At the rev-vdW-DF2 level, TaCp(CO)4 adsorbed on Al-terminated Al3Ta(110) shows a shortest Ta-Al distance (adsorbate Ta, surface Al) of 2.95 angstrom, a shortest adsorbate-surface Ta-Ta bond length of 3.48 angstrom, a shortest C-Ta distance (adsorbate C, surface Ta) of 2.11 angstrom, a shortest C-Al distance (adsorbate C, surface Al) of 2.29 angstrom, a shortest O-Al distance (adsorbate O, surface Al) of 1.93 angstrom and a longest Ta–C bond in the adsorbed species of 2.54 angstrom.